Simulation summary

transition-state theory on r²SCAN+rVV10 run on Ag/Mo(110) (single adatom, 1.5% biaxial compression) (remark: not checked against measurements) finished: hopping rate per path in the easiest direction at 25 °C = 6.2e+08 s⁻¹, hopping rate per path in the easiest direction at 100 °C = 2.6e+09 s⁻¹, hopping rate per path in the easiest direction at 250 °C = 1.3e+10 s⁻¹, hopping rate per path in the easiest direction at 400 °C = 3.1e+10 s⁻¹
transition-state theory on r²SCAN+rVV10 run on a single Au adatom on Al(111) under 3% of biaxial compression (remark: not checked against measurements) finished: hopping rate per path in the easiest direction at 25 °C = 1e+10 s⁻¹, hopping rate per path in the easiest direction at 100 °C = 2.7e+10 s⁻¹
transition-state theory on r²SCAN+rVV10 run on a single Cr adatom on Ru(0001) (remark: this method missed its lab check on barriers; functionals disagree on its spin; only a scale, as the barrier is under 3 kT) finished: hopping rate per path in the easiest direction at 400 °C = 1.6e+11 s⁻¹
transition-state theory on RPBE with r²SCAN+rVV10's prefactor run on a single Co adatom on one layer of pseudomorphic Pd on Cu(111) (remark: not checked against measurements; the adatom is metastable, as it's lower once it enters or rearranges the surface; the adatom is partly embedded, or the surface buckles under it; the added element's arrangement is assumed) finished: hopping rate per path in the easiest direction at 25 °C = 1.9e+10 s⁻¹, hopping rate per path in the easiest direction at 100 °C = 5e+10 s⁻¹
transition-state theory on PBEsol with r²SCAN+rVV10's prefactor run on isolated Ag adatom on Au(111) under 1.5% biaxial tensile strain (remark: not checked against measurements; only a scale, as the barrier is under 3 kT) finished: hopping rate per path in the easiest direction at 250 °C = 1.7e+11 s⁻¹, hopping rate per path in the easiest direction at 400 °C = 2.8e+11 s⁻¹
transition-state theory on HSE06//r²SCAN+rVV10 with r²SCAN+rVV10's prefactor run on single Ge adatom on monolayer WSe2 (remark: the same calculation in r2SCAN+rVV10 missed its lab check on barriers) finished: hopping rate per path in the easiest direction at 25 °C = 300000 s⁻¹, hopping rate per path in the easiest direction at 100 °C = 5.6e+06 s⁻¹, hopping rate per path in the easiest direction at 250 °C = 1.5e+08 s⁻¹, hopping rate per path in the easiest direction at 400 °C = 9.7e+08 s⁻¹
transition-state theory on PBEsol with r²SCAN+rVV10's prefactor run on one adsorbed Ag atom on the bare (110) surface of GaAs (remark: the same calculation in r2SCAN+rVV10 missed its lab check on barriers; the prefactor is assumed, and may be tenfold off; only a scale, as the barrier is under 3 kT) finished: hopping rate per path in the easiest direction at 100 °C = 8.3e+10 s⁻¹, hopping rate per path in the easiest direction at 250 °C = 1.8e+11 s⁻¹, hopping rate per path in the easiest direction at 400 °C = 2.8e+11 s⁻¹
transition-state theory on RPBE with r²SCAN+rVV10's prefactor run on isolated Cr adatom on Ta(100) (remark: the same calculation in r2SCAN+rVV10 missed its lab check on barriers; functionals disagree on its spin) finished: hopping rate per path in the easiest direction at 25 °C = 0.00013 s⁻¹, hopping rate per path in the easiest direction at 100 °C = 0.26 s⁻¹, hopping rate per path in the easiest direction at 250 °C = 1500 s⁻¹, hopping rate per path in the easiest direction at 400 °C = 180000 s⁻¹
transition-state theory on RPBE run on a single W adatom on Rh(111) with a quarter monolayer of N (remark: not checked against measurements; the added element's arrangement is assumed; the prefactor is assumed, and may be tenfold off) finished: hopping rate per path in the easiest direction at 25 °C = 9.2e-08 s⁻¹, hopping rate per path in the easiest direction at 100 °C = 0.0011 s⁻¹, hopping rate per path in the easiest direction at 250 °C = 55 s⁻¹, hopping rate per path in the easiest direction at 400 °C = 23000 s⁻¹
transition-state theory on PBEsol run on Bi on 1L 1T-ZrS2 (one adsorbed atom) (remark: the same calculation in r2SCAN+rVV10 missed its lab check on barriers; the prefactor is assumed, and may be tenfold off) finished: hopping rate per path in the easiest direction at 25 °C = 650000 s⁻¹, hopping rate per path in the easiest direction at 100 °C = 2.1e+07 s⁻¹, hopping rate per path in the easiest direction at 250 °C = 1.1e+09 s⁻¹, hopping rate per path in the easiest direction at 400 °C = 1.1e+10 s⁻¹
transition-state theory on rev-vdW-DF2 with r²SCAN+rVV10's prefactor run on a single Ge adatom on monolayer h-BN (remark: the same calculation in r2SCAN+rVV10 missed its lab check on barriers) finished: hopping rate per path in the easiest direction at 25 °C = 2.2e+07 s⁻¹, hopping rate per path in the easiest direction at 100 °C = 2.7e+08 s⁻¹, hopping rate per path in the easiest direction at 250 °C = 4.7e+09 s⁻¹, hopping rate per path in the easiest direction at 400 °C = 2.3e+10 s⁻¹
transition-state theory on r²SCAN+rVV10 run on a single Pd adatom on Mg(0001) (remark: this method missed its lab check on barriers) finished: hopping rate per path in the easiest direction at 25 °C = 8.1e+10 s⁻¹
transition-state theory on RPBE run on isolated Ta adatom on Co(0001) under 1.5% biaxial tensile strain (remark: not checked against measurements) finished: hopping rate per path in the easiest direction at 25 °C = 2.5e+07 s⁻¹, hopping rate per path in the easiest direction at 100 °C = 2.5e+08 s⁻¹, hopping rate per path in the easiest direction at 250 °C = 3.3e+09 s⁻¹, hopping rate per path in the easiest direction at 400 °C = 1.4e+10 s⁻¹
transition-state theory on r²SCAN+rVV10 with PBEsol's prefactor run on isolated Ge adatom on Pd(111) (remark: this method missed its lab check on barriers; the slab's magnetism may be an artefact) finished: hopping rate per path in the easiest direction at 25 °C = 4.8e+08 s⁻¹, hopping rate per path in the easiest direction at 100 °C = 2.8e+09 s⁻¹, hopping rate per path in the easiest direction at 250 °C = 2e+10 s⁻¹, hopping rate per path in the easiest direction at 400 °C = 6e+10 s⁻¹
transition-state theory on PBEsol with r²SCAN+rVV10's prefactor run on isolated Mo adatom on Ag(111) under 1.5% biaxial tensile strain (remark: not checked against measurements; only a scale, as the barrier is under 3 kT) finished: hopping rate per path in the easiest direction at 25 °C = 2.8e+11 s⁻¹, hopping rate per path in the easiest direction at 100 °C = 3.8e+11 s⁻¹, hopping rate per path in the easiest direction at 250 °C = 5.2e+11 s⁻¹, hopping rate per path in the easiest direction at 400 °C = 6.3e+11 s⁻¹
transition-state theory on PBEsol with r²SCAN+rVV10's prefactor run on one adsorbed Au atom on the bare (100) surface of MgO (remark: the same calculation in r2SCAN+rVV10 missed its lab check on barriers) finished: hopping rate per path in the easiest direction at 25 °C = 3.7e+06 s⁻¹, hopping rate per path in the easiest direction at 100 °C = 4.1e+07 s⁻¹, hopping rate per path in the easiest direction at 250 °C = 6.3e+08 s⁻¹, hopping rate per path in the easiest direction at 400 °C = 2.9e+09 s⁻¹
transition-state theory on HSE06//r²SCAN+rVV10 with r²SCAN+rVV10's prefactor run on a single Sb adatom on bare InP(110) (remark: the same calculation in r2SCAN+rVV10 missed its lab check on barriers) finished: hopping rate per path in the easiest direction at 25 °C = 280000 s⁻¹, hopping rate per path in the easiest direction at 100 °C = 6.7e+06 s⁻¹, hopping rate per path in the easiest direction at 250 °C = 2.5e+08 s⁻¹, hopping rate per path in the easiest direction at 400 °C = 1.9e+09 s⁻¹
transition-state theory on r²SCAN+rVV10 with PBEsol's prefactor run on isolated F adatom on Ir(110) (remark: this method missed its lab check on barriers; the program warned about an electronic state; the slab's magnetism may be an artefact) finished: hopping rate per path in the easiest direction at 25 °C = 1.7e+09 s⁻¹, hopping rate per path in the easiest direction at 100 °C = 8e+09 s⁻¹, hopping rate per path in the easiest direction at 250 °C = 4.7e+10 s⁻¹, hopping rate per path in the easiest direction at 400 °C = 1.2e+11 s⁻¹
transition-state theory on HSE06//r²SCAN+rVV10 with r²SCAN+rVV10's prefactor run on one Sn adatom on the H-saturated 4H-SiC(0001) surface, a single H on each topmost Si atom (remark: the same calculation in r2SCAN+rVV10 missed its lab check on barriers; only a scale, as the barrier is under 3 kT) finished: hopping rate per path in the easiest direction at 250 °C = 3.6e+10 s⁻¹, hopping rate per path in the easiest direction at 400 °C = 6.6e+10 s⁻¹
transition-state theory on rev-vdW-DF2 run on a single Ti adatom on bare TiN(111), ending in Ti (remark: the same calculation in r2SCAN+rVV10 missed its lab check on barriers; the search for paths was incomplete; only a scale, as the barrier is under 3 kT) finished: hopping rate per path in the easiest direction at 250 °C = 2.8e+11 s⁻¹, hopping rate per path in the easiest direction at 400 °C = 4.5e+11 s⁻¹
transition-state theory on RPBE run on isolated In adatom on Ni(100) (remark: the same calculation in r2SCAN+rVV10 missed its lab check on barriers) finished: hopping rate per path in the easiest direction at 25 °C = 4.6e+08 s⁻¹, hopping rate per path in the easiest direction at 100 °C = 2.4e+09 s⁻¹, hopping rate per path in the easiest direction at 250 °C = 1.6e+10 s⁻¹, hopping rate per path in the easiest direction at 400 °C = 4.7e+10 s⁻¹
transition-state theory on r²SCAN+rVV10 run on one adsorbed H atom on the bare (110) surface of InAs (remark: this method missed its lab check on barriers; the search for paths was incomplete) finished: hopping rate per path in the easiest direction at 25 °C = 0.017 s⁻¹, hopping rate per path in the easiest direction at 100 °C = 17 s⁻¹, hopping rate per path in the easiest direction at 250 °C = 48000 s⁻¹, hopping rate per path in the easiest direction at 400 °C = 4e+06 s⁻¹
transition-state theory on RPBE with r²SCAN+rVV10's prefactor run on isolated Nb adatom on Os(0001) (remark: the same calculation in r2SCAN+rVV10 missed its lab check on barriers) finished: hopping rate per path in the easiest direction at 25 °C = 10000 s⁻¹, hopping rate per path in the easiest direction at 100 °C = 510000 s⁻¹, hopping rate per path in the easiest direction at 250 °C = 4.4e+07 s⁻¹, hopping rate per path in the easiest direction at 400 °C = 5.2e+08 s⁻¹
transition-state theory on r²SCAN+rVV10 run on a single V adatom on graphene (remark: this method missed its lab check on barriers; only a scale, as the barrier is under 3 kT) finished: hopping rate per path in the easiest direction at 400 °C = 9.7e+10 s⁻¹
transition-state theory on RPBE with r²SCAN+rVV10's prefactor run on one adsorbed Ni atom on the bare (100) surface of TiC (remark: the same calculation in r2SCAN+rVV10 missed its lab check on barriers) finished: hopping rate per path in the easiest direction at 25 °C = 6.8e+10 s⁻¹, hopping rate per path in the easiest direction at 100 °C = 1.6e+11 s⁻¹
transition-state theory on PBEsol with r²SCAN+rVV10's prefactor run on isolated O adatom on Re(0001) (remark: the same calculation in r2SCAN+rVV10 missed its lab check on barriers) finished: hopping rate per path in the easiest direction at 25 °C = 0.015 s⁻¹, hopping rate per path in the easiest direction at 100 °C = 14 s⁻¹, hopping rate per path in the easiest direction at 250 °C = 36000 s⁻¹, hopping rate per path in the easiest direction at 400 °C = 2.8e+06 s⁻¹
transition-state theory on r²SCAN+rVV10 with rev-vdW-DF2's prefactor run on one adsorbed Os atom on the bare (110) surface of RuAl (remark: this method missed its lab check on barriers; the program warned about an electronic state; the slab's magnetism may be an artefact) finished: hopping rate per path in the easiest direction at 25 °C = 2e-06 s⁻¹, hopping rate per path in the easiest direction at 100 °C = 0.0082 s⁻¹, hopping rate per path in the easiest direction at 250 °C = 110 s⁻¹, hopping rate per path in the easiest direction at 400 °C = 21000 s⁻¹
transition-state theory on RPBE with r²SCAN+rVV10's prefactor run on isolated P adatom on W(110) (remark: the same calculation in r2SCAN+rVV10 missed its lab check on barriers) finished: hopping rate per path in the easiest direction at 25 °C = 0.080 s⁻¹, hopping rate per path in the easiest direction at 100 °C = 46 s⁻¹, hopping rate per path in the easiest direction at 250 °C = 63000 s⁻¹, hopping rate per path in the easiest direction at 400 °C = 3.5e+06 s⁻¹
transition-state theory on r²SCAN+rVV10 run on single Ga_ad on Si(111) with all top-layer Si atoms singly Cl-terminated (remark: this method missed its lab check on barriers; may depend on the cell and k-mesh; only a scale, as the barrier is under 3 kT) finished: hopping rate per path in the easiest direction at 400 °C = 1.4e+11 s⁻¹
transition-state theory on PBEsol run on single Pb adatom on monolayer MoSe2 (remark: the same calculation in r2SCAN+rVV10 missed its lab check on barriers; the prefactor is assumed, and may be tenfold off) finished: hopping rate per path in the easiest direction at 25 °C = 1.3e+11 s⁻¹, hopping rate per path in the easiest direction at 100 °C = 3.6e+11 s⁻¹
transition-state theory on RPBE with PBEsol's prefactor run on Pt/Ti(0001) (single adatom, 3% biaxial compression) (remark: not checked against measurements; probably depends on the cell's size; the clean slab's structure differs between functionals) finished: hopping rate per path in the easiest direction at 25 °C = 2.2e+08 s⁻¹, hopping rate per path in the easiest direction at 100 °C = 1.4e+09 s⁻¹, hopping rate per path in the easiest direction at 250 °C = 1.1e+10 s⁻¹, hopping rate per path in the easiest direction at 400 °C = 3.5e+10 s⁻¹
transition-state theory on r²SCAN+rVV10 run on isolated Ni adatom on Nb(110) (remark: this method missed its lab check on barriers) finished: hopping rate per path in the easiest direction at 25 °C = 330000 s⁻¹, hopping rate per path in the easiest direction at 100 °C = 7.4e+06 s⁻¹, hopping rate per path in the easiest direction at 250 °C = 2.5e+08 s⁻¹, hopping rate per path in the easiest direction at 400 °C = 1.8e+09 s⁻¹